First-principles data

formula & symmetry & case & method & result & experiment \\
\hline
hexagonal bismuth manganite & P6$_{3}$cm & - & r²SCAN+rVV10 & mass density 7.82 g/cm³; cohesive energy per atom 4.58 eV/atom & BiMnO3 (perovskite): density = 8.43 g/cm³ (from unit-cell volume) \\
cubic Ir$_{4}$Si$_{3}$ (iridium silicide) & I$\bar{4}$3d & - & DFT-r2SCAN & mass density 14.05 g/cm³; energy above the convex hull of competing phases 570 meV atom⁻¹; cohesive energy per atom 6.20 eV/atom; density of states at the Fermi level 0.31 per eV per atom & - \\
tetragonal ZnPtS$_{2}$ (zinc platinum sulfide) & P4$_{2}$/mmc & - & DFT-r2SCAN & mass density 7.03 g/cm³; energy above the convex hull of competing phases 97 meV atom⁻¹; cohesive energy per atom 3.93 eV/atom & - \\
rhombohedral AlV$_{14}$N$_{15}$ (aluminum vanadium nitride) & R$\bar{3}$m & - & DFT-r2SCAN & mass density 6.21 g/cm³; energy above the convex hull of competing phases 34 meV atom⁻¹; cohesive energy per atom 6.03 eV/atom; density of states at the Fermi level 0.12 per eV per atom & - \\
cubic double perovskite strontium aluminum tantalate & - & - & DFT-r2SCAN & mass density 6.74 g/cm³; energy above the convex hull of competing phases -55 meV atom⁻¹; cohesive energy per atom 6.59 eV/atom & - \\
Ni3GaAs3 & P3m1 & - & r²SCAN+rVV10 & mass density 7.45 g/cm³; energy above the convex hull of competing phases 67 meV atom⁻¹; cohesive energy per atom 4.14 eV/atom; density of states at the Fermi level 0.47 per eV per atom & - \\
orthorhombic Mn$_{2}$VS$_{4}$ (manganese vanadium sulfide) & Imma & - & r²SCAN+rVV10 & mass density 3.70 g/cm³; energy above the convex hull of competing phases 23 meV atom⁻¹; cohesive energy per atom 4.52 eV/atom; density of states at the Fermi level 0.40 per eV per atom & - \\
orthorhombic Cs$_{2}$TiSe$_{3}$ (cesium titanium selenide) & Cmcm & - & DFT-r2SCAN & mass density 4.31 g/cm³; energy above the convex hull of competing phases -43 meV atom⁻¹; cohesive energy per atom 3.78 eV/atom & - \\
triclinic BiNbSbSe$_{6}$ & P$\bar{1}$ & - & r²SCAN+rVV10 & mass density 5.80 g/cm³; energy above the convex hull of competing phases 116 meV atom⁻¹; cohesive energy per atom 3.59 eV/atom & - \\
hexagonal intermetallic LiCdBi & P6$_{3}$mc & - & r²SCAN+D4 & mass density 6.98 g/cm³; energy above the convex hull of competing phases 39 meV atom⁻¹; density of states at the Fermi level 0.00 per eV per atom & - \\
cubic Ba$_{3}$SrTi$_{2}$Re$_{2}$O$_{12}$ & Pn$\bar{3}$m & - & r²SCANh & mass density 7.58 g/cm³; energy above the convex hull of competing phases 4 meV atom⁻¹ & - \\
orthorhombic BaInNb$_{2}$N$_{5}$ (barium indium niobium nitride) & Cmcm & - & DFT-r2SCAN & mass density 6.95 g/cm³; energy above the convex hull of competing phases 142 meV atom⁻¹; cohesive energy per atom 5.39 eV/atom & - \\
Cs3NaLiAl3TiF18 & Cm & - & DFT-r2SCAN & mass density 3.19 g/cm³; cohesive energy per atom 4.91 eV/atom & - \\
MgB12H12 & R-3 & - & DFT-r2SCAN & mass density 1.16 g/cm³; cohesive energy per atom 4.43 eV/atom & - \\
monoclinic SnGeS$_{2}$ & P2$_{1}$ & - & DFT-r2SCAN & mass density 4.16 g/cm³; energy above the convex hull of competing phases 70 meV atom⁻¹; cohesive energy per atom 3.57 eV/atom & - \\
monoclinic Sn$_{3}$O$_{5}$Te & P2/m & - & r²SCAN+rVV10 & mass density 6.66 g/cm³; energy above the convex hull of competing phases 39 meV atom⁻¹; cohesive energy per atom 4.64 eV/atom; density of states at the Fermi level 0.07 per eV per atom & - \\
VTi₂Sc₅NaN₉ & P3m1 & - & DFT-r2SCAN & mass density 4.44 g/cm³; energy above the convex hull of competing phases 20 meV atom⁻¹; cohesive energy per atom 6.19 eV/atom; density of states at the Fermi level 0.07 per eV per atom & - \\
trigonal intermetallic BaSn$_{2}$ & P$\bar{3}$m1 & - & DFT-r2SCAN & mass density 5.76 g/cm³; energy above the convex hull of competing phases -51 meV atom⁻¹; cohesive energy per atom 3.52 eV/atom; density of states at the Fermi level 0.04 per eV per atom & - \\
trigonal YSn$_{2}$TaN$_{4}$ (yttrium tin tantalum nitride) & P$\bar{3}$m1 & - & r²SCAN+rVV10 & mass density 7.71 g/cm³; energy above the convex hull of competing phases 174 meV atom⁻¹; cohesive energy per atom 5.66 eV/atom; density of states at the Fermi level 0.13 per eV per atom & - \\
orthorhombic Rh$_{2}$RuTe$_{6}$ (rhodium ruthenium telluride) & Pbca & - & r²SCAN+rVV10 & mass density 8.85 g/cm³; energy above the convex hull of competing phases 24 meV atom⁻¹; cohesive energy per atom 4.14 eV/atom; density of states at the Fermi level 0.65 per eV per atom & - \\
monoclinic Sr$_{2}$YGaO$_{5}$ (strontium yttrium gallium oxide) & Cc & - & r²SCAN+U & mass density 5.57 g/cm³ & - \\
SrBS3 & P-1 & no spin & DFT-r2SCAN & mass density 2.74 g/cm³; cohesive energy per atom 4.60 eV/atom & - \\
tetragonal NaAgCuAuS$_{2}$ & I$\bar{4}$m2 & - & DFT-r2SCAN & mass density 6.44 g/cm³; energy above the convex hull of competing phases 20 meV atom⁻¹; cohesive energy per atom 3.35 eV/atom & - \\
trigonal Li$_{2}$Fe$_{2}$Ru$_{2}$O$_{9}$ (lithium iron ruthenium oxide) & P3c1 & - & DFT-r2SCAN & mass density 5.34 g/cm³; energy above the convex hull of competing phases 18 meV atom⁻¹; cohesive energy per atom 4.91 eV/atom & - \\